Simulation summary

According to DFT-PBEsol, a neutral S self-interstitial in cubic FeCr2S4 (space group #227) (28-atom simulation cell) has a largest displacement magnitude among host-lattice atoms of 1.380 Å. According to DFT-PBEsol, a neutral Cu interstitial in SnS2 (space group Fd-3m) (24-atom cell) has a largest displacement magnitude among host-lattice atoms of 0.045 Å.